We ran r²SCAN on an indium dopant on a gallium site (InGa) (site 1 of 4) in La2AgGa10 in C2/m, no. 12 (1 in every 40 substituted) and found that its DOS within ~0.4 eV of EF is 0.279 states/eV per atom.
When a cadmium dopant on a magnesium site (CdMg) in Mg2Rh in I4/mcm, no. 140 (1 in every 16 substituted) is calculated with mTASK, the DOS within ~0.4 eV of EF is 0.348 states/eV per atom.
When a tantalum dopant on a molybdenum site (TaMo) in tetragonal molybdenum digermanide (1 in every 9 substituted) is calculated with r2SCAN+rVV10, the DOS within ~0.4 eV of EF is 0.248 states/eV per atom.
When a chlorine dopant on a phosphorus site (ClP) in Nb4InC2P in P-6m2, no. 187 (1 in every 4 substituted) is calculated with GGA-PBEsol, the DOS within ~0.4 eV of EF is 0.413 states/eV per atom.